Crystal & Symmetry & Theory & Result \\
\hline
MoSeTe & P-3m1, #164 & optB86b-vdW & density 7.32 g/cm³; energy above competing phases 27 meV/atom \\
Ca2DyO6Ru & C2/m, #12 & r²SCAN+rVV10 & volume 12.8 Å³/atom \\
Ba2O7Ta2 & Cmcm, #63 & an optimally tuned hybrid with spin-orbit coupling & computed band gap 5.01 eV \\
GaLuO3 & P6_3/mmc, #194 & DFT-r2SCAN & net moment 0.00 μB/atom \\
BaS4Sm2 & Pnma, #62 & r²SCAN+rVV10 & energy of formation -2.48 eV/atom \\
Hg2MgS3 & Imm2, #44 & r²SCAN+rVV10 & density 5.90 g/cm³; energy above competing phases 54 meV/atom; cohesive energy 2.76 eV/atom \\
Ga4GeSb2Te & I-4 & DFT-r2SCAN & energy of formation -0.23 eV/atom \\
hexagonal GaMnPt(10-13) & - & DFT-r2SCAN & surface energy 1.33 J/m2 \\